First-principles data

- rs-GaN with 25 cation% Mg and 25 cation% Hf, no applied stress, one SQS realization with cell contents Ga24Mg12Hf12N48: r²SCAN+rVV10 (remark: this method missed its lab check) ΔE vs. wurtzite (B4) 179.7 meV per formula unit
- H adatom on Rh(111) already carrying 4.0 I atoms/nm², surface cell area 1.01 nm²: rev-vdW-DF2 shortest H-Rh distance (adsorbate H, surface Rh) 1.81 angstrom
- reaction cyclo[CH(SiI)CHCHCHCH]* → cyclo[CH(Si)CHCHCHCH]* + I* on Si-terminated hexagonal MoSi2(10-11): harmonic transition-state theory on optB88-vdW//rev-vdW-DF2 (remark: the same calculation in rev-vdW-DF2 missed its lab check on barriers; the surface itself rearranges) lg(k_rev/s⁻¹) at 300 °C, site-normalised, unit coverages 4.1
- second activated complex formed as F⁻ breaks the Si–O bond of SiF3-OSi(OSiH3)3 (a cluster mimicking SiO2) in aqueous solution, 3 further explicit waters, etchant at 1 mol/L, associative path; at this point: Si-O forms: B3LYP-D4/C-PCM r(Si–O_leaving) 1.687 angstrom, modulus of the imaginary frequency ω_i 81 cm-1, incipient Si–O bond length 3.008 angstrom, entering group–reaction centre–leaving group angle 77 degrees
- 4H-SiC in P63mc, N on C's site next to a vacancy of Si, in its lowest form at each charge: HSE06 (remark: not checked against measurements) ΔE^f (q = 0, hydrostatic, ΔV/V_0 = -1.5%) 9 meV, ΔE^f (q = 0, hydrostatic, ΔV/V_0 = +1.5%) -22 meV, strain-induced shift in formation energy under -2% in-plane biaxial strain on (001), charge state q = 0 -208 meV, strain-induced shift in formation energy under +2% in-plane biaxial strain on (001), charge state q = 0 26 meV, change in defect formation energy at -1% strain under uniaxial stress along [100] for charge state 0, most favorable orientation -42 meV, change in defect formation energy at +1% strain under uniaxial stress along [100] for charge state 0, most favorable orientation -2 meV
- gaseous SiCl2(CO)⁻, doublet, anion of: carbonyldichlorosilicon: ωB97X-D3(BJ) distance from the silicon centre to a ligand chlorine atom 2.176 angstrom, silicon–carbon distance 2.062 angstrom, minimum bond angle θ(C–Si–Cl) 91 degrees, largest carbon–silicon–chlorine bond angle 94 degrees, angle Cl-Si-Cl 99 degrees
- the gas-phase dissociative ionization e⁻ + IrO2Br → IrOBr⁺ + O + 2 e⁻: CCSD(T)//ωB97X-D3(BJ) (remark: not checked against measurements; some of this molecule's thresholds have a large triples correction; spin-contaminated) 0 K thermochemical threshold energy 14.87 eV
- alpha-silicon nitride, Ir atom occupying a Si lattice site, substitutional on Wyckoff letter c (multiplicity 6), nitrogen coordination number 4, mean neighbour distance 1.74 Å: DD-RSH-CAM (remark: spin-orbit coupling matters here, and is left out; less sure for a partly filled d or f shell; an unsure finite-size correction) trap level E_t − E_v (-4/-5) 6.24 eV, trap depth E_c − E_t (-4/-5) 1.01 eV